## sublimation 1/2 Ti2(dmae)4(C2H4O2)2(s) → TiC10H24N2O4(g) (C2H4O2 has SMILES [O-]CC[O-]), molecular crystal, space group P-1, 1 formula unit per primitive cell
PBE0-D4//rev-vdW-DF2 results
remark: the same calculation in rev-vdW-DF2 missed its lab check on differences between like compounds
static energy of sublimation ΔE_sub, phonons and molecular vibrations excluded: 122.9 kJ mol⁻¹
Δ_subH at 298 K: 119.1 kJ mol⁻¹